Calculated properties

DFT (r2SCAN) gives C1b AgMgAs a net magnetic moment μ of 0.00 μB per atom.